DFT results

## CoFePdNi (space group P2/m)
r²SCAN results
mean atomic volume: 12.3 A^3/atom

## Mg$_{2}$Ir$_{5}$CoB$_{2}$ (space group P4/mbm, #127), neutral Co-site vacancy (VCo), 40-atom cell
r²SCAN results
DOS within ~0.4 eV of E$_{F}$: 0.431 states/eV per atom
DOS spin polarization near E$_{F}$: -18.58 %
net spin magnetization integrated over the cell: 9.085 μB
maximum local spin moment: 2.347 μB